transition-state theory on HSE06-D3(BJ)//r²SCAN+rVV10 predicts that the reaction NH3(g) + CH3* → NH2* + CH4(g) (exchange with a surface group; the molecule's H atom bonds to the surface group's C atom, and the rest of the molecule stays on the surface) at a surface In atom next to N on otherwise clean (10-10)-oriented GaN surface (neighbouring N capped by H, 1.32 nm² simulation cell) (remark: not checked against measurements) has a log10 of the number of barrier crossings per second per free site from the gas at 1 Torr, 700 °C of 1.2, a log10 of the number of barrier crossings per second per free site from the gas at 1 Torr, 900 °C of 1.3, a log10 of the number of barrier crossings per second per free site from the gas at 1 Torr, 1100 °C of 1.4, a log10 of the rate constant in s⁻¹ from the adsorbed state at 700 °C of 5.0, a log10 of the rate constant in s⁻¹ from the adsorbed state at 900 °C of 6.4 and a log10 of the rate constant in s⁻¹ from the adsorbed state at 1100 °C of 7.4. PBEsol on HSE06 geometries gives Rh on Al's site in alpha-Al2O3 in R-3c (charge +1, spin 1/2, about C1 symmetry, nucleus: O with 3 Al at 1.89 to 2.05 Å and 1 Rh at 1.97 Å, 1.97 Å from the atom with the most spin) a ¹⁷O Fermi contact term of -1.60 MHz, an electron–nuclear dipolar coupling constant T for ¹⁷O (A∥ = A_iso + 2T) of -6.00 MHz, a CQ(¹⁷O) of -3.99 MHz and a Voronoi atomic spin population ρ of 0.032 electrons. DFT-r2SCAN gives vanadium replacing Si paired with Mg replacing Si in 4H-silicon carbide (4H polytype, charge 0, Cs symmetry, local vibrational mode: the highest of 3, mostly of atoms other than the defect's Mg, in a phonon gap) (remark: its lab check passed, but had no case like this; a nearby empty level may soften the modes too much) a vibrational frequency in the harmonic approximation of 705 cm⁻¹, a vibrational wavenumber in the harmonic approximation using a cell with 96 sites and a single k point of 688 cm⁻¹, a harmonic vibrational wavenumber after ²⁴Mg → ²⁶Mg substitution of the defect Mg atom of 703 cm⁻¹ and a harmonic vibrational frequency with carbon-13 substituted for carbon-12 at a neighbouring site 2.06 Å from the defect's magnesium atom of 691 cm⁻¹. r²SCAN on r²SCAN+rVV10 geometries gives an F atom (bonded to Mo, and to Zn of the surface; one of 3 alike) of intact adsorbed MoF6 on bare (10-10) facet of hexagonal wurtzite ZnO (areal coverage of 0.75 per square nanometer) (remark: at best metastable, as a reacted form is lower; a bond of the surface opens) a ground-state q_Bader(F) of -0.69 e, a final-state partial charge on F from Bader analysis, including the charge of the core hole of -0.02 e, a core-hole-induced increase in the adsorbate's Bader electron count (overestimates CT) of 0.27 and a spread of the F 1s initial-state shifts across like atoms (highest minus lowest) of 0.14 eV. r²SCAN+rVV10//rev-vdW-DF2 gives H2O2 adsorbed on the Ir(111) surface precovered with 2.9 × 10^14 CH2CHCH2/cm² (simulation cell of 1.03 nm² in the surface plane) (remark: the same calculation in rev-vdW-DF2 missed its lab check on clean surfaces; it binds differently on the clean surface) an E_ads − E_ads(clean surface), positive if weaker of 0.13 eV. r²SCAN with semicore states predicts that a Zn atom (bonded to 4 O at 1.88 to 2.04 Å) in non-crystalline In–Ga–Zn oxide with [In]:[Ga]:[Zn] = 2:1:2 (defect-free, melt-quenched sample 5) (remark: such values missed their lab check; a learned potential made the glass) has a ⁶⁷Zn quadrupolar coupling constant C_Q of 34.9 MHz. r²SCAN on HSE06 geometries predicts that Cr replacing Hf in ordered Hf0.5Zr0.5O2 in Pc (polar orthorhombic phase, Hf and Zr in alternate (001) planes, charge -2, spin 2, about C1 symmetry, nucleus: Cr with 5 O at 2.05 to 2.28 Å, part of the defect and with the most spin) (remark: not checked against measurements) has a CQ(⁵³Cr) of 20.0 MHz. r²SCAN+rVV10 gives the reaction SiHCl2* → SiHCl* + Cl* (decomposition of an adsorbed fragment; the group's Cl moves to a surface Ge atom that is three or more bonds from its site, and its Si atom bonds to a surface Ge atom that is two bonds from its site) at the two atoms of one dimer (Ge-SiHCl2 and Ge-H) on Ge monolayer on Si(001)-(2×1), bare except at the reaction site (2.36 nm² slab cell) (remark: not checked against measurements; the reference surface relaxed to a lower form) a ΔE_rxn of 0.36 eV and a reaction energy for forming the product at the most favourable site found of -0.03 eV.